DFT results

Ta2RhAu in I4/mmm | DFT-r2SCAN | field gradient Vzz (Ta) 4.77 ×10²¹ V/m² | quadrupole coupling size (Ta) 366 MHz | highest NQR line (Ta) 78.3 MHz
Y2HgO4 in C2/m | DFT-r2SCAN | field gradient Vzz (Hg) -64.6 ×10²¹ V/m² | field gradient's asymmetry (Hg) 0.16 | quadrupole coupling size (Hg) 605 MHz | highest NQR line (Hg) 303 MHz
Sc2IrZn in P4/mmm | DFT-r2SCAN | field gradient Vzz (Ir) -6.92 ×10²¹ V/m² | field gradient's asymmetry (Ir) 0.00
CaYMg in P4/nmm | DFT-r2SCAN | field gradient Vzz (Mg) 0.00 ×10²¹ V/m²
Ce3Au3Bi4 in I-43d | r²SCAN+rVV10 | field gradient Vzz (Au) -2.46 ×10²¹ V/m² | field gradient's asymmetry (Au) 0.15 | quadrupole coupling size (Au) 32.6 MHz | highest NQR line (Au) 16.4 MHz
Pr6Fe13Hg in I4/mcm | DFT-r2SCAN | field gradient Vzz (Hg) 3.91 ×10²¹ V/m² | field gradient's asymmetry (Hg) 0.00 | quadrupole coupling size (Hg) 36.6 MHz | highest NQR line (Hg) 18.3 MHz
IrCu2Zn8 in Immm | DFT-r2SCAN | field gradient Vzz (Ir) -7.63 ×10²¹ V/m² | field gradient's asymmetry (Ir) 0.32 | quadrupole coupling size (Ir) 150 MHz | highest NQR line (Ir) 76.5 MHz
SrPb2IrO6 in P21/c | DFT-r2SCAN | field gradient Vzz (Ir) -8.09 ×10²¹ V/m² | field gradient's asymmetry (Ir) 0.26 | quadrupole coupling size (Ir) 160 MHz | highest NQR line (Ir) 80.7 MHz
LaRhIr2B2 in Cmmm | DFT-r2SCAN | field gradient Vzz (Ir) -12.7 ×10²¹ V/m² | field gradient's asymmetry (Ir) 0.88 | quadrupole coupling size (Ir) 251 MHz | highest NQR line (Ir) 141 MHz | field gradient Vzz (B) -0.17 ×10²¹ V/m²
BaAuSe2 in P4mm | r²SCAN+rVV10 | field gradient Vzz (Au) 18.6 ×10²¹ V/m² | field gradient's asymmetry (Au) 0.00
RbFeIrAs2 in I-4m2 | DFT-r2SCAN | field gradient Vzz (Fe) 0.75 ×10²¹ V/m²
HgZnTe2 in Pna21 | r²SCAN+rVV10 | field gradient Vzz (Hg) 1.49 ×10²¹ V/m² | field gradient's asymmetry (Hg) 0.98 | quadrupole coupling size (Hg) 13.9 MHz | highest NQR line (Hg) 7.99 MHz
MgPt2Si in Cmcm | DFT-r2SCAN | field gradient Vzz (Pt) 18.5 ×10²¹ V/m² | field gradient's asymmetry (Pt) 0.50
Y2AuB2 in Cmmm | DFT-r2SCAN | field gradient Vzz (B) -1.22 ×10²¹ V/m² | quadrupole coupling size (B) 1.20 MHz | highest NQR line (B) 0.601 MHz
Sr2AuGe in P21/m | DFT-r2SCAN | field gradient Vzz (Au) 41.5 ×10²¹ V/m² | field gradient's asymmetry (Au) 0.77 | quadrupole coupling size (Au) 549 MHz | highest NQR line (Au) 301 MHz
LaPt2Ag2 in I4/mmm | DFT-r2SCAN | field gradient Vzz (Pt) -29.0 ×10²¹ V/m² | field gradient's asymmetry (Pt) 0.00
K4CuAuSb2 in C2/m | r²SCAN+rVV10 | field gradient Vzz (Au) -48.3 ×10²¹ V/m² | field gradient's asymmetry (Au) 0.05 | quadrupole coupling size (Au) 638 MHz | highest NQR line (Au) 319 MHz
SrPtBi in Pnma | r²SCAN+rVV10 | field gradient Vzz (Pt) 7.43 ×10²¹ V/m² | field gradient's asymmetry (Pt) 0.48
BaMgIrO6 in P312 | DFT-r2SCAN | field gradient Vzz (Ir) -35.5 ×10²¹ V/m² | field gradient's asymmetry (Ir) 0.13 | quadrupole coupling size (Ir) 700 MHz | highest NQR line (Ir) 351 MHz
HfNi2Ir in P4/mmm | DFT-r2SCAN | field gradient Vzz (Ir) -12.9 ×10²¹ V/m² | field gradient's asymmetry (Ir) 0.00 | quadrupole coupling size (Ir) 255 MHz | highest NQR line (Ir) 128 MHz
CaAu2Zn2In in P-3m1 | DFT-r2SCAN | field gradient Vzz (Au) 19.0 ×10²¹ V/m² | field gradient's asymmetry (Au) 0.00
Ba2Sr2PdAu2 in C2/m | DFT-r2SCAN | field gradient Vzz (Au) -8.66 ×10²¹ V/m² | field gradient's asymmetry (Au) 0.05 | quadrupole coupling size (Au) 115 MHz | highest NQR line (Au) 57.3 MHz
VFeRhIr in I-4m2 | DFT-r2SCAN | field gradient Vzz (Ir) 11.9 ×10²¹ V/m² | field gradient's asymmetry (Ir) 0.00 | quadrupole coupling size (Ir) 235 MHz | highest NQR line (Ir) 118 MHz
SrIrPtGe2 in P4/nmm | DFT-r2SCAN | field gradient Vzz (Ir) 8.17 ×10²¹ V/m² | field gradient's asymmetry (Ir) 0.00
Pt2ZnAl2 in P-3m1 | DFT-r2SCAN | field gradient Vzz (Pt) -7.45 ×10²¹ V/m² | field gradient's asymmetry (Pt) 0.00
Cs4AuSF in I4mm | r²SCAN+rVV10 | field gradient Vzz (Au) 0.052 ×10²¹ V/m² | field gradient's asymmetry (Au) 0.00 | quadrupole coupling size (Au) 0.688 MHz | highest NQR line (Au) 0.344 MHz
Sr2PtCuIn4 in Amm2 | DFT-r2SCAN | field gradient Vzz (Pt) 11.3 ×10²¹ V/m² | field gradient's asymmetry (Pt) 0.72
CrPt2Cu in P4/mmm | DFT-r2SCAN | field gradient Vzz (Cr) 0.03 ×10²¹ V/m² | field gradient Vzz (Pt) 10.4 ×10²¹ V/m² | field gradient's asymmetry (Pt) 0.50
Sc4AuCBi in Cmcm | DFT-r2SCAN | field gradient Vzz (Au) 36.4 ×10²¹ V/m² | field gradient's asymmetry (Au) 0.39 | quadrupole coupling size (Au) 482 MHz | highest NQR line (Au) 247 MHz
Hf2CoPt9 in P4/mmm | DFT-r2SCAN | field gradient Vzz (Hf) 1.93 ×10²¹ V/m² | field gradient's asymmetry (Hf) 0.46 | quadrupole coupling size (Hf) 158 MHz | highest NQR line (Hf) 33.0 MHz | field gradient Vzz (Co) -2.97 ×10²¹ V/m² | field gradient's asymmetry (Co) 0.52
AgIr2S4 in Fd-3m | DFT-r2SCAN | field gradient Vzz (Ir) -12.0 ×10²¹ V/m² | field gradient's asymmetry (Ir) 0.00 | quadrupole coupling size (Ir) 237 MHz | highest NQR line (Ir) 119 MHz
Sc4Rh2PtIn in R-3m | DFT-r2SCAN | field gradient Vzz (Pt) 4.64 ×10²¹ V/m² | field gradient's asymmetry (Pt) 0.00